LDA+SOC predicts that rubidium strontium tin sulfide (Rb₂SrSnS₄) [I-42m] has an effective mass of electrons of 0.32 m_e.
DFT (PBEsol) gives silver indium gallium oxide (Ag₃InGa₂O₆) [C2/m] an effective mass of electrons of 0.31 m_e.
DFT (PBEsol) predicts that Ba2LiAuO4 [P4/mmm] has an effective mass of electrons of 0.36 m_e.
DFT (r2SCAN) gives strontium vanadium oxide (SrV₂O₆) [C2/m] (remark: doubtful) an effective mass of electrons of 7.87 m_e.
DFT (r2SCAN) predicts that rubidium yttrium chloride (Rb₃YCl₆) [R-3] has an effective mass of electrons of 0.65 m_e.
DFT (r2SCAN) gives cesium rubidium iridium oxide (Cs₂RbIrO₆) [Fm-3m] an effective mass of electrons of 1.26 m_e.
MS-B86bl gives CaPbCdO2ICl [Cm] an effective mass of electrons of 1.04 m_e.
AM05 predicts that strontium hafnium selenide (Sr₂HfSe₄) [Pbam] has an effective mass of electrons of 0.49 m_e.
TASK predicts that magnesium mercury zinc sulfide (MgHg₂Zn₅S₈) [P3m1] has an effective mass of electrons of 0.31 m_e.
TASK gives Hg2Zn4TeSSe4 [C2] an effective mass of electrons of 0.13 m_e.
DFT (PBEsol) predicts that Mg4GaNbO8 [F-43m] (remark: doubtful) has an effective mass of electrons of 2.82 m_e.
DFT (PBEsol) predicts that MgSnP₂O₈ [C2/m] has an effective mass of electrons of 0.55 m_e.
mBEEF predicts that magnesium lead fluoride (MgPbF₆) [Fm-3m] has an effective mass of electrons of 0.66 m_e.
r2SCAN+D3(BJ)-ATM gives SrLaAgSe3 [Cmcm] an effective mass of electrons of 0.94 m_e.
DFT (PBEsol) gives PbZn₃Se₂Te₂ [Cm] an effective mass of electrons of 0.18 m_e.
rVV10 predicts that NiS₆F₂ [C2/m] has an effective mass of electrons of 1.30 m_e.
DFT (PBEsol) gives Ba₂YO₃F [P4/nmm] an effective mass of electrons of 0.70 m_e.
DFT (PBEsol) predicts that tin silicide (SnSi₅) [Imm2] (remark: doubtful: the gap is so narrow that the bands may be inverted) has an effective mass of electrons of 0.26 m_e.
HISS gives CdZn₃S₂Se₂ [Pm] an effective mass of electrons of 0.18 m_e.
vdW-DF3-opt2 gives the Ti-Ni-In-Bi compound Ti₂Ni₂InBi [I-42d] (remark: doubtful) an effective mass of electrons of 0.78 m_e.
DFT (PBEsol) gives rubidium cadmium phosphide (RbCdP) [P4/nmm] an effective mass of electrons of 0.10 m_e.
DFT (r2SCAN) gives MoTlOCl₄ [C2] (remark: doubtful) an effective mass of electrons of 4.15 m_e.
hybrid DFT (HSE06) gives rubidium strontium rhodium fluoride (RbSrRhF₆) [P312] (remark: doubtful) an effective mass of electrons of 4.88 m_e.
DFT (r2SCAN) gives Cd2InGa3O8 [R-3m] an effective mass of electrons of 0.22 m_e.
r2SCAN+rVV10 gives Sr₂TeI₂ [R-3m] an effective mass of electrons of 0.62 m_e.
r2SCAN-L gives BeZnSnSiAs₄ [I-4] an effective mass of electrons of 0.30 m_e.
DFT (r2SCAN) gives Sr₄MgAsP₇ [Cm] an effective mass of electrons of 0.45 m_e.
WC predicts that Mg₄HfGe₃O₁₂ [P-1] has an effective mass of electrons of 0.42 m_e.
TASK gives Rb2Cu2TeSe [Amm2] an effective mass of electrons of 0.43 m_e.
DFT (PBEsol) gives Al₅P₄As [R3m] an effective mass of electrons of 0.32 m_e.
HSE06+D3(BJ) predicts that gold aluminum sulfide (AuAlS₂) [Ibam] has an effective mass of electrons of 0.32 m_e.
DFT (PBEsol) predicts that copper zirconium telluride (Cu₄ZrTe₄) [I-42m] has an effective mass of electrons of 0.61 m_e.